According to r2SCAN+rVV10, cesium thallium trichloride (space group P2₁/c) has a share of Tl s in the valence edge of 35 %. At the r2SCAN+rVV10 level, TlCl₂ (thallium chloride) (space group I4₁/a) shows a share of Tl s in the valence edge of 35 %. At the r2SCAN level, TlSbO₃ (space group Fd3̄m) shows a share of Tl s in the valence edge of 43 %. According to r2SCAN+rVV10, TlCdBr₃ (thallium cadmium bromide) (space group Pnma) has a share of Tl s in the valence edge of 29 %.